{"formula": "Tl2MgTe2", "sg": "P-3m1", "xc": "r2SCAN+rVV10", "energy of formation [eV/atom]": -0.56}